Computed values

According to RPBE//r2SCAN+rVV10, 4H-SiC(0001)–H (one H per topmost Si) after I substitution at 3.1 sites per nm² (in-plane supercell area: 0.98 nm2) (remark: on the hexagonally stacked one of this polytype's two terraces; r2SCAN+rVV10 missed its lab check on level shifts) has a change in vacuum level on surface modification, aligned to the potential in the slab interior of 0.23 eV.
According to r2SCAN+rVV10, F/H-terminated GaN(10-10) (F on every top Ga, H on every top N) with 2.0 HF nm⁻² adsorbed (in-plane supercell area: 0.99 nm2) has a change in vacuum level on surface modification, aligned to the potential in the slab interior of 0.14 eV.
According to HSE06//r2SCAN+rVV10, the initially clean TiO2-terminated tetragonal SrTiO3(001) slab with 0.8 HF per square nanometre adsorbed (in-plane supercell area: 1.21 nm2) has a change in vacuum level on surface modification, aligned to the potential in the slab interior of 0.43 eV.
According to HSE06//r2SCAN+rVV10, the GaAs(110) surface carrying 13.3 adsorbed hydrogen atoms per nm², with no adsorbates beforehand (in-plane supercell area: 1.35 nm2) (remark: a rebuilt layer, which a real surface needn't reach; r2SCAN+rVV10 missed its lab check on level shifts) has a change in vacuum level on surface modification, aligned to the potential in the slab interior of -0.52 eV.
At the rev-vdW-DF2//r2SCAN+rVV10 level, (010)-oriented α-MoO3 with 5.4 HBr/nm² adsorbed on a previously adsorbate-free surface (in-plane supercell area: 1.29 nm2) (remark: a rebuilt layer, which a real surface needn't reach; the slab may be too thin) shows a change in vacuum level on surface modification, aligned to the potential in the slab interior of -0.60 eV.
According to rev-vdW-DF2//r2SCAN+rVV10, the (001) face of fluorinated anatase TiO2 with terminal F at 4.7 nm⁻² and a HF coverage of 0.8 nm⁻² (in-plane supercell area: 1.28 nm2) (remark: a rebuilt layer, which a real surface needn't reach) has a change in vacuum level on surface modification, aligned to the potential in the slab interior of -0.17 eV.
According to RPBE//r2SCAN+rVV10, H/Si0.5Ge0.5(100)-p(2×2) (buckled dimers) at 8.2 H nm⁻², from the clean surface (in-plane supercell area: 1.23 nm2) (remark: a rebuilt layer, which a real surface needn't reach; one random arrangement of the alloy; r2SCAN+rVV10 missed its lab check on level shifts) has a change in vacuum level on surface modification, aligned to the potential in the slab interior of -0.19 eV.
At the RPBE//r2SCAN+rVV10 level, AlN(0001), with OH on three in four of the top Al atoms and H2O on the rest, after adsorbing 6.0 HF per nm² (1.00 nm² cell) (remark: a rebuilt layer, which a real surface needn't reach; the polar slab has an unscreened field; the starting surface has a lower form) shows a change in vacuum level on surface modification, aligned to the potential in the slab interior of 1.24 eV.
According to r2SCAN+rVV10, hydroxylated monoclinic ZrO2(001), with 7.5 bridging OH per nm², after replacing 1.9 OH per nm² by Br (in-plane supercell area: 1.07 nm2) has a change in vacuum level on surface modification, aligned to the potential in the slab interior of 0.62 eV.
According to HSE06//r2SCAN+rVV10, β-Si3N4(10-10) with 4.5 NH2 and 4.5 NH per nm², after Br-for-NH2 exchange at 1.5 per nm² (in-plane supercell area: 1.32 nm2) has a change in vacuum level on surface modification, aligned to the potential in the slab interior of 0.68 eV.
At the RPBE//r2SCAN+rVV10 level, diamond (100) surface, initially bare with (2×1) symmetric dimers, with 7.9 × 10¹⁴ O atoms/cm² adsorbed (in-plane supercell area: 1.01 nm2) (remark: a rebuilt layer, which a real surface needn't reach; r2SCAN+rVV10 missed its lab check on level shifts; r2SCAN+rVV10's magnetism here may be an artefact) shows a change in vacuum level on surface modification, aligned to the potential in the slab interior of 1.74 eV.
According to RPBE//r2SCAN+rVV10, Ge(110), each top Ge atom capped by one H, after adsorption of 0.7 HCl nm⁻² (in-plane supercell area: 1.36 nm2) (remark: a rebuilt layer, which a real surface needn't reach; r2SCAN+rVV10 missed its lab check on level shifts) has a change in vacuum level on surface modification, aligned to the potential in the slab interior of 0.25 eV.
According to RPBE//r2SCAN+rVV10, initially bare Si(111), with adatoms and rest atoms (2×2), after adsorbing 7.8 HBr per nm² (1.53 nm² cell) (remark: a rebuilt layer, which a real surface needn't reach; r2SCAN+rVV10 missed its lab check on level shifts) has a change in vacuum level on surface modification, aligned to the potential in the slab interior of 0.53 eV.
At the HSE06//r2SCAN+rVV10 level, rearranged clean β-Ga2O3(010) + 10.2 adsorbed HCl per nm² (in-plane supercell area: 1.37 nm2) (remark: a rebuilt layer, which a real surface needn't reach) shows a change in vacuum level on surface modification, aligned to the potential in the slab interior of 0.32 eV.
At the r2SCAN+rVV10 level, HBr-covered rutile GeO2(110) (0.9 HBr/nm², initially bare) (in-plane supercell area: 1.07 nm2) (remark: sensitive to the slab's thickness) shows a change in vacuum level on surface modification, aligned to the potential in the slab interior of -0.13 eV.
According to rev-vdW-DF2//r2SCAN+rVV10, a rearranged form of fluorinated hexagonal La2O3(0001), with F, after replacing 5.0 O per nm² by 2 F each (in-plane supercell area: 1.20 nm2) has a change in vacuum level on surface modification, aligned to the potential in the slab interior of 0.60 eV.
At the rev-vdW-DF2//r2SCAN+rVV10 level, bixbyite-type Y2O3(111) prefluorinated with 3.1 F/nm² in bridge sites, after uptake of 1.0 HF/nm² (in-plane supercell area: 1.94 nm2) shows a change in vacuum level on surface modification, aligned to the potential in the slab interior of -0.29 eV.
At the HSE06//r2SCAN+rVV10 level, initially bare α-Al2O3(0001), after replacing 2.9 O per nm² by 2 Br each (1.37 nm² cell) (remark: a rebuilt layer, which a real surface needn't reach) shows a change in vacuum level on surface modification, aligned to the potential in the slab interior of 2.00 eV.
At the RPBE//r2SCAN+rVV10 level, initially bare WO3(001) (monoclinic phase), 3.7 O/nm² exchanged, 2 Br in for every O out (in-plane supercell area: 1.08 nm2) shows a change in vacuum level on surface modification, aligned to the potential in the slab interior of 0.02 eV.
According to RPBE//r2SCAN+rVV10, a rearranged form of amorphous Ta2O5 with OH, after replacing 0.8 OH per nm² by Br (1.27 nm² cell) (remark: one patch of a glass that a learned potential made; the starting surface has a lower form) has a change in vacuum level on surface modification, aligned to the potential in the slab interior of 0.25 eV.
At the HSE06//r2SCAN+rVV10 level, OH-bearing a-SiO2 + 2.8 HF(ads)/nm² in a rearranged geometry (in-plane supercell area: 1.45 nm2) (remark: a rebuilt layer, which a real surface needn't reach; one patch of a glass that a learned potential made) shows a change in vacuum level on surface modification, aligned to the potential in the slab interior of 0.50 eV.